{"formula": "Hf3Zr3Pd2Si8", "sg": "Pm", "case": "Al(Si) (site 3 of 8), doped with 12.5% aluminum", "xc": "r2SCAN", "remark": "doubtful: the result may have an error that comes from the set-up or the analysis", "mean distance from the doped site to its 9 nearest neighbours [Å]": 2.773}